| Compound | Case | Method | Remark | ⁶⁹Ga isotropic hyperfine coupling [MHz] | Ga-69 dipolar hyperfine constant A_dip (A∥ = A_iso + 2A_dip) [MHz] |
|---|---|---|---|---|---|
| GaN | complex of P at the N position and Mn at the Ga position, charge +1, spin 3/2, about Cs symmetry, nucleus: Ga with 3 N at 1.92 to 1.93 Å and 1 P at 2.25 Å, 3.72 Å from the atom with the most spin, mean of 2 alike | HSE | the isotropic part lacks core polarization | 12.8 | 1.33 |